Simulation summary

Calculations on Ag$_{3}$TaTe$_{2}$Se$_{2}$ in Cmm2, #35 with r2SCAN+rVV10 and r2SCAN yield a mean longitudinal optical phonon energy of 18 meV.

With r²SCAN, we obtain for Pt$_{4}$SeS$_{3}$ in P$\bar{4}$m2, #115 a mean longitudinal optical phonon energy of 14 meV.

With r²SCAN, we obtain for Sc2WO6 in P42/mnm a mean longitudinal optical phonon energy of 86 meV.

Calculations on Sr$_{5}$Ca$_{3}$Te$_{8}$ in R$\bar{3}$m, #166 with r2SCAN+rVV10 and r2SCAN yield a mean longitudinal optical phonon energy of 23 meV.

Calculations on lithium hydrogen selenite (LiHSeO$_{3}$) in P2$_{1}$2$_{1}$2$_{1}$, #19 with r²SCAN yield a mean longitudinal optical phonon energy of 54 meV.

With r²SCAN, we obtain for SrCu$_{2}$GeSe$_{4}$ in Ama2, #40 a mean longitudinal optical phonon energy of 20 meV.

With r²SCAN, we obtain for Y$_{2}$GaSbO$_{7}$ in Imma, #74 a mean longitudinal optical phonon energy of 61 meV.

Calculations on LaBiS$_{3}$ in P2$_{1}$/m, #11 with r2SCAN+rVV10 and r2SCAN yield a mean longitudinal optical phonon energy of 31 meV.

With r²SCAN, we obtain for Zn$_{8}$TeSe$_{7}$ in F$\bar{4}$3m, #216 a mean longitudinal optical phonon energy of 30 meV.

With r2SCAN+rVV10 and r2SCAN, we obtain for In$_{2}$TeSe$_{2}$ in I4$_{1}$md, #109 a mean longitudinal optical phonon energy of 19 meV.

Calculations on Ni2WC8N8 in I4/mcm with r²SCAN yield a mean longitudinal optical phonon energy of 69 meV.

Calculations on GaAl$_{2}$N$_{3}$ in Cc, #9 with r²SCAN yield a mean longitudinal optical phonon energy of 103 meV.

Calculations on BaScSe2F in P4/mmm with r²SCAN yield a mean longitudinal optical phonon energy of 33 meV.

With r2SCAN+rVV10 and r2SCAN, we obtain for BaSrMgAsP in Cmc21 a mean longitudinal optical phonon energy of 28 meV.

With r²SCAN, we obtain for beryllium nitride (Be$_{3}$N$_{2}$) in Ia$\bar{3}$, #206 a mean longitudinal optical phonon energy of 130 meV.

With r2SCAN+rVV10 and r2SCAN, we obtain for Ba2MgSb2 in Cmc21 a mean longitudinal optical phonon energy of 19 meV.